| crystal | space group | method | VRH shear modulus G [GPa] | VRH Young's modulus [GPa] | elastic stiffness coefficient c11 [GPa] | elastic stiffness coefficient c12 [GPa] | elastic stiffness coefficient c13 [GPa] | elastic stiffness coefficient c33 [GPa] |
|---|---|---|---|---|---|---|---|---|
| Mg2PCl | #160 | PET-OMat-S+D3(BJ) (machine-learned potential) | 12.79 | 34.26 | 81.35 | 46.48 | 15.99 | 38.80 |